Simulation summary

Crystal	Space group	Case	Method	Theoretical bandgap [eV]
orthorhombic AuAlO2	Pna21, no. 33	using the AgAlO2 cell parameters	DFT-HSE06	2.18